Q: What does r2SCAN meta-GGA give for the Nb-V-Al compound NbV8Al2 (space group C2/m)?
A: The shear modulus is 58.0 GPa, the Young's modulus is 150 GPa, the Poisson ratio is 0.30, the density is 5.82 g/cm³, the hydrostatic bulk modulus is 122 GPa and the universal anisotropy index is 0.30.

Task: estimate the r2SCAN meta-GGA result for RhAs2 (space group P21/c).
Answer: electron density of states mass 1.4 m_e, effective density of conduction states at 300 K 4.1e+19 per cm³, distance to the next conduction band 0.00 eV, hole mass 0.47 m_e, hole density of states mass 0.72 m_e and effective density of valence states at 300 K 1.5e+19 per cm³

Q: What does r²SCAN+rVV10 give for C16H30N4O2S2 (space group P-1)?
A: The elastic constant (C44) is 6.5 GPa, the elastic constant (C55) is 5.9 GPa, the elastic constant (C66) is 5.4 GPa, the elastic constant (C14) is -2.5 GPa, the elastic constant (C15) is -1.1 GPa and the elastic constant (C16) is -0.4 GPa.

Task: estimate the r²SCAN+rVV10 result for Rb2InAcCl6 (rubidium indium actinium chloride) (space group P21/c).
Answer: mean Bader charge (Rb) 0.87 e, mean Bader charge (In) 0.81 e, mean Bader charge (Ac) 2.24 e and mean Bader charge (Cl) -0.80 e

Q: What does r2SCAN meta-GGA give for Ca5Ta4O15 (calcium tantalum oxide) (space group P-3m1)?
A: The nearest neighbours (Ta–O) is 1.87 Å and the nearest neighbours (Ca–O) is 2.32 Å.

Task: estimate the r2SCAN meta-GGA result for WCaON2 (space group P1).
Answer: elastic constant (C24) 42.5 GPa, elastic constant (C25) -9.4 GPa, elastic constant (C26) -14.3 GPa, elastic constant (C34) 20.6 GPa, elastic constant (C35) -26.2 GPa and elastic constant (C36) -6.0 GPa

Q: What does r²SCAN+rVV10 give for CsTlI4 (cesium thallium iodide) (space group P21/c)?
A: The distance to the next valence band is 0.00 eV.

Task: estimate the r2SCAN meta-GGA result for Ba4Cu3Al (space group Pmm2).
Answer: states at the Fermi level 0.91 per eV per atom

Q: What does r2SCAN meta-GGA give for the V-Ag-Au compound VAgAu2 (space group P4/mmm)?
A: The log moment slope with log volume is 0.98 and the hydrostatic bulk modulus is 129 GPa.

Task: estimate the r2SCAN meta-GGA result for the Ca-Ni-Sn compound CaNiSn4 (space group Cmcm).
Answer: mean Bader basin volume (Ca) 14.9 Å³, mean Bader basin volume (Ni) 15.9 Å³ and mean Bader basin volume (Sn) 28.2 Å³

Task: estimate the HSE06 hybrid DFT result for Tm3Na3TeSe8 (space group R-3m) (remark: 4f levels left out).
Answer: calculated least direct gap 2.20 eV, calculated band gap with spin-orbit coupling 1.93 eV and calculated least direct gap with spin-orbit coupling 2.13 eV

Q: What does r²SCAN+rVV10 give for La2Zn2I (lanthanum zinc iodide) (space group R-3m)?
A: The quadrupole coupling size (Zn) is 19.0 MHz, the highest NQR line (Zn) is 5.69 MHz, the field gradient Vzz (I) is 0.94 ×10²¹ V/m², the field gradient's asymmetry (I) is 0.00, the quadrupole coupling size (I) is 15.6 MHz and the highest NQR line (I) is 4.69 MHz.

Task: estimate the r2SCAN meta-GGA result for the Ca-Ag-Bi compound CaAg8Bi3 (space group P3m1).
Answer: states at the Fermi level 0.29 per eV per atom

Q: What does r²SCAN shifted to the HSE06 gap give for MgZnF4 (space group Pnc2)?
A: The onset of direct absorption at 1 per μm is 8.39 eV, the calculated onset above band gap is 1.07 eV, the onset of direct absorption at 10 per μm is 8.94 eV, the direct absorption at 589 nm is 0.00 per μm and the efficiency of an ideal solar cell 0.5 μm thick by direct absorption is 0.0 %.

Q: What does r²SCAN+U+rVV10 give for TiH2P2O6 (space group P-3)?
A: The mean electron effective mass is 4.70 m_e.

Task: estimate the r²SCAN shifted to the HSE06 gap result for RaPa(PO4)2 (space group C2/c).
Answer: refractive index at long wavelengths 1.74, electronic permittivity 3.03, refractive index at 589 nm 1.76, birefringence at long wavelengths 0.027, birefringence at 589 nm 0.029 and Abbe number 64